[NEVPT2] Rb3Sc2AlF12 (P-1): Cr³⁺ ⁴T2 band energy = 1.72 eV, Cr(III) ⁴T1(F) vertical excitation energy = 2.84 eV